* InScSTe2, sheet: PBE (remark: doubtful: it includes the strain energy of another functional's geometry) E_form -0.9 eV atom⁻¹